Calculated properties

Ge9SnSi2 in Cm by GFN1-xTB (tight binding) → ΔE_mix vs. Cm Ge3Si and Cm Ge3Sn -7.501 meV/atom